Within r2SCAN meta-GGA, S substituting for Ni at the (101) twin boundary in MnP-type NiSi (0.99 solute atoms per nm²) (remark: not checked against measurements; a lower structure may exist) is found to have a segregation energy from the same sort of site in bulk NiSi (negative if bound) (most stable site) of -1.84 eV.